First-principles data

According to GW (G0W0 from PBEsol), a 2D slab of AsSeCl (space group P2$_{1}$/m) (thickness of 2 layers) has a computed band gap of 1.99 eV.
According to SevenNet-l3i5 (machine-learned potential), silicon replacing aluminum in inverse Heusler Fe$_{2}$CoAl (1 out of 8) has a substitution energy of -0.43 eV.
According to r²SCAN+SOC, gold replacing silver in HfZrAg intermetallic (space group P4/nmm) (1 out of 8) (remark: doubtful: it includes the strain energy of another functional's geometry) has a substitution energy of -0.78 eV.
According to BEEF-vdW, tantalum replacing titanium (3-fold site) in WTiC$_{2}$ (tungsten titanium carbide) (space group P31m) (1 out of 9) (remark: doubtful: it includes the strain energy of another functional's geometry) has a substitution energy of 0.02 eV.
According to r²SCAN+SOC, the (110) surface plane of ScZr$_{4}$Cu intermetallic (space group P4/mmm) (t$_{film}$ = 4.5 Å) has a density of states within about 0.2 eV of the Fermi level of 1.355 states/eV per atom.
According to SOGGA, YRhBi2 (space group C2/m) (remark: doubtful: the cells may differ in a second way, such as a distortion that only some of them made, so their differences needn't come from the stated change) has a density of states within about 0.4 eV of the Fermi level of 0.715 states/eV per atom.
According to WC, Rb$_{2}$AgCoCl$_{6}$ (rubidium silver cobalt chloride) (space group P$\bar{3}$m1) has a shear modulus (Hill average) of 5.67 GPa, a Young's modulus (Hill average) of 14.81 GPa, an elastic constant C11 of 29.35 GPa, an elastic constant C12 of 8.34 GPa and an elastic constant C13 of 1.57 GPa.
According to HSE06, the (001) surface plane of VNbO$_{4}$ (vanadium niobium oxide) (space group I4$_{1}$/a) (t$_{film}$ = 7.6 Å) (remark: doubtful: it includes the strain energy of another functional's geometry) has a surface energy of 0.51 J/m².